Calculated properties

Task: estimate the G0W0@ωB97X-D3(BJ)//ωB97X-D3(BJ) result for gaseous GaCl2(hmds) (name: (bis(trimethylsilyl)amido)dichlorogallium).
Answer: E_B of occupied level 1 (numbered from the HOMO, degenerate levels grouped) 9.4 eV

Q: What does DFT (r2SCAN) give for a Ga atom (with a share of the trapped electrons; neighbours O at 1.94, 1.96 and 1.99 Å; nearest metal Zn at 2.49 Å; 2.6 Å from the defect) at interstitial H (charge -1; as a hydroxyl; nearest metals Ga at 2.4 Å, Ga at 2.5 Å, Ga at 2.5 Å, Ga at 2.6 Å and Zn at 2.6 Å) in amorphous Ga-Zn-O with Ga:Zn = 5:1 (remark: such values missed their lab check; a learned potential made the glass; metals trap two of the electrons; includes a lasting rearrangement of the glass)?
A: The gallium-71 quadrupolar coupling C_Q is -28.4 MHz and the electric-field-gradient (EFG) asymmetry η is 0.27.

Q: What does hybrid DFT (HSE06) give for a Si dangling bond (backed by two Si and one Ge, a centre of the Pb family) with added H near the interface of SiO2/Si0.75Ge0.25(001) strained to Si (within Si0.75Ge0.25, 0.9 Å from interface no. 1) (remark: one site in one model)?
A: The net spin moment, q = 0 is 0.00 Bohr magnetons.

Task: estimate the r2SCAN with HSE06 band edges result for a Gd atom occupying a Te lattice site in paratellurite (TeO2) (remark: a further charge may be stable; this method missed its lab check).
Answer: highest thermodynamically stable charge state 2 e and minimum stable charge state -1 e

Q: What does HISS give for interstitial H complexed with a Ge vacancy defect in zincblende Si0.5Ge0.5 (F-43m) (ordered alloy, total magnetic moment 0 μB for q = -1 and 1 μB for q = -2) (remark: the same atoms are lower as another defect; the spin is unsure; a lower electronic state was found; other motions may carry the capture; such barriers missed their lab check, and real ones can be far lower)?
A: The ΔE_b for h⁺ capture (Marcus), initial charge state -2 is 0.87 eV.

Q: What does RPBE//r2SCAN+rVV10 give for the reaction O-H* + O-In(OH)2* → (O)2In(OH)* + H2O (condensation; following O-H* + InMe3 → O-InMe2* + CH4 and then O-InMe2* + H2O → O-InMe(OH)* + CH4 and then O-InMe(OH)* + H2O → O-In(OH)2* + CH4; the grafted In is bonded to one O and two OH of the surface) on hydroxylated α-Al2O3(0001), with 15.3 bridging OH per nm² (1.37 nm² cell) (remark: not checked against measurements)?
A: The E_a is 0.77 eV, the backward activation energy from the adsorbed product complex is 0.18 eV and the overall barrier for reaction and desorption, taken as the largest uphill energy difference from any earlier to any later state is 0.84 eV.

Q: What does DD-r2SCAN give for a Si vacancy defect complexed with a B atom occupying a Si lattice site in 4H-SiC (most stable geometry for each charge state) (remark: the spin is unsure; not checked against measurements)?
A: The lowest diagonal component of the elastic dipole tensor in its principal axes, for charge state -1 and a Fermi level at the valence band edge (positive if it swells the crystal) is -8.4 eV, the elastic dipole tensor, middle principal component, q = -1, E_F at VBM, positive if the defect expands the lattice is -2.0 eV and the elastic dipole tensor, max. principal value (q = -1, E_F at VBM, > 0 for expansion) is -1.1 eV.

Task: estimate the r2SCAN+rVV10//rev-vdW-DF2 result for the reaction Ir(C2H4)2(Cp)* + O* → Ir(cyclo[CCHCHCHCH])(C2H4)2* + OH* on Ir(100) (remark: this method puts whole depositions too far uphill; an adsorbate's ring lies on the surface, and has nearly left its metal).
Answer: ΔE_rxn (species adsorbed separately) -3.83 eV